* chlorine substituting for oxygen in amorphous indium gallium oxide with In:Ga = 1:1, at an O site originally bonded to Ga at 1.88 Å, Ga at 1.90 Å, In at 2.18 Å: r2SCAN (remark: a learned potential made the glass; not checked against measurements; one site in one model; may include the glass's own relaxation) trap depth Ec − Et (-/+) -1.00 eV
* N on O's site in amorphous InGaZnO4 of low density (4.75 g/cm³), at an O site originally bonded to Ga at 1.80 Å, Zn at 1.91 Å, Zn at 2.10 Å: HISS (remark: a learned potential made the glass; not checked against measurements, and a related check on crystals missed; one site in one model) trap depth Ec − Et (-/+) 1.30 eV, trap level Et − Ev (-/+) 2.29 eV
* substitutional N at the O site in a-InGaZnO with In:Ga:Zn = 3:2:1, at an O site originally bonded to Ga at 1.84 Å, In at 2.08 Å, In at 2.11 Å: r2SCAN (remark: a learned potential made the glass; not checked against measurements, and a related check on crystals missed; a single hole may be bound too weakly; one site in one model) trap depth Ec − Et (0/+) 0.49 eV, trap depth Ec − Et (-/0) -0.03 eV, trap level Et − Ev (0/+) 0.88 eV, trap level Et − Ev (-/0) 1.40 eV
* H_i in a-Ga-Zn-O (Ga:Zn = 1:5), mean over samples: r2SCAN (remark: a learned potential made the glass; not checked against measurements; the RPA puts such levels lower in energy; some of its traps are shallow in r2SCAN, and may ionise in a larger cell) (+1/-1) charge transition level below the conduction band minimum, between the most stable site of each charge state -0.65 eV
* V_O in a-Ga-Zn-O (Ga:Zn = 5:1), 174-atom sample no. 6: HSE06 (relaxed in HSE06) (remark: a learned potential made the glass; not checked against measurements; the RPA puts such levels lower in energy) (+2/0) charge transition level below the conduction band minimum, between the most stable site of each charge state 0.39 eV
* O_i in a-In-Zn-O (In:Zn = 5:1), at a site where it rests at charge 0 as a peroxide ion, with O bonded to Zn at 2.05 Å, In at 2.30 Å, In at 2.37 Å, and O bonded to In at 2.12 Å, In at 2.23 Å, In at 2.39 Å: HSE06 (relaxed in HSE06) (remark: a learned potential made the glass; not checked against measurements, and a related check on crystals missed; one site in one model; includes a lasting rearrangement of the glass) trap depth Ec − Et (-/0) 0.90 eV, trap depth Ec − Et (2-/-) 0.26 eV, trap level Et − Ev (-/0) 1.07 eV, trap level Et − Ev (2-/-) 1.71 eV
* interstitial O in amorphous In-Ga-Zn oxide (In:Ga:Zn = 2:1:1), at a site where it rests at charge 0 as a peroxide ion, with O bonded to In at 2.12 Å, In at 2.22 Å, and O bonded to Zn at 2.01 Å, In at 2.16 Å: r2SCAN (remark: a learned potential made the glass; not checked against measurements, and a related check on crystals missed; the RPA puts such levels lower in energy; one site in one model) trap depth Ec − Et (2-/0) 0.15 eV
* oxygen interstitial defect in amorphous In-Ga-Zn oxide of metal composition In:Ga:Zn = 3:1:2, at a site where it rests at charge 0 as a peroxide ion, with O bonded to In at 2.12 Å, In at 2.20 Å, and O bonded to Zn at 2.03 Å, In at 2.19 Å, In at 2.27 Å: r2SCAN (remark: a learned potential made the glass; not checked against measurements, and a related check on crystals missed; the RPA puts such levels lower in energy; one site in one model) trap depth Ec − Et (2-/0) 0.68 eV